First-principles data

According to hybrid DFT (HSE06), monoclinic PbN3Br (P2_1/m) (on the lattice of PbN3Cl) has a theoretical band gap of 3.8 eV.
At the HISS level, monoclinic Mg3LuSc2N3O3 (C2/m) shows a theoretical band gap of 2.6 eV.
At the HSE12s level, orthorhombic SnPtS4 (Imma) (on the lattice of SnPtSe4) shows a theoretical band gap of 1.8 eV.
According to hybrid DFT (HSE06), Sn4CdSe2Te3 (R3m) (on the lattice of Pb4CdSe2Te3) has a theoretical band gap of 0.7 eV.